First-principles data

| Compound | Theory | Remark | Result |
|---|---|---|---|
| β-Al0.25In0.5Ga1.25O3–β-In0.25Al0.75GaO3 heterointerface grown on β-Al1.25In0.5Ga0.25O3(−201) | a dielectric-dependent hybrid + SOC | - | ΔE_c (β-In0.25Al0.75GaO3 relative to β-Al0.25In0.5Ga1.25O3) 0.520 eV; computed band gap of β-Al0.25In0.5Ga1.25O3 4.66 eV; computed band gap of β-In0.25Al0.75GaO3 5.44 eV |
| In0.125Ga0.875As/MgS on GaAs(110) | HSE06 + SOC | this method failed a lab check: barrier for electrons | ΔE_c (MgS relative to In0.125Ga0.875As) 0.697 eV |
| AgNbO3/NaTa0.5Sb0.5O3 on Ba0.5Pb0.5TiO3(001) | a dielectric-dependent hybrid + SOC | this method failed a lab check: barrier for electrons | ΔE_c (NaTa0.5Sb0.5O3 relative to AgNbO3) 1.36 eV |
| GaSb0.5As0.5–Al0.25In0.75As heterointerface grown on InP(001) | HSE06 + SOC | - | ΔE_c (Al0.25In0.75As relative to GaSb0.5As0.5) -0.296 eV; ΔE_v (GaSb0.5As0.5 relative to Al0.25In0.75As) 0.434 eV; computed band gap of GaSb0.5As0.5 0.741 eV; computed band gap of Al0.25In0.75As 0.878 eV |
| CdSe–Mg0.625Zn0.375Te heterointerface grown on ZnTe(001) | HSE06 + SOC | - | ΔE_c (Mg0.625Zn0.375Te relative to CdSe) 1.64 eV; ΔE_v (CdSe relative to Mg0.625Zn0.375Te) -0.490 eV; computed band gap of CdSe 1.38 eV; computed band gap of Mg0.625Zn0.375Te 2.53 eV |
| Al0.0625Ga0.9375As0.5625Sb0.4375–Al0.5In0.5As heterointerface grown on In0.375Al0.625As(001) | HSE06 + SOC | - | ΔE_c (Al0.5In0.5As relative to Al0.0625Ga0.9375As0.5625Sb0.4375) -0.00149 eV; ΔE_v (Al0.0625Ga0.9375As0.5625Sb0.4375 relative to Al0.5In0.5As) 0.624 eV; computed band gap of Al0.0625Ga0.9375As0.5625Sb0.4375 0.845 eV; computed band gap of Al0.5In0.5As 1.47 eV |
| GaSb0.5625As0.4375–Al0.75In0.25As heterointerface grown on InP(001) | HSE06 + SOC | - | ΔE_c (Al0.75In0.25As relative to GaSb0.5625As0.4375) 0.269 eV; ΔE_v (GaSb0.5625As0.4375 relative to Al0.75In0.25As) 0.791 eV; computed band gap of GaSb0.5625As0.4375 0.693 eV; computed band gap of Al0.75In0.25As 1.75 eV |
| Cd0.4375Zn0.5625Se–ZnTe0.5Se0.5 heterointerface grown on InP(001) | HSE06 + SOC | - | ΔE_c (ZnTe0.5Se0.5 relative to Cd0.4375Zn0.5625Se) 0.688 eV; ΔE_v (Cd0.4375Zn0.5625Se relative to ZnTe0.5Se0.5) -0.527 eV; computed band gap of Cd0.4375Zn0.5625Se 1.78 eV; computed band gap of ZnTe0.5Se0.5 1.94 eV |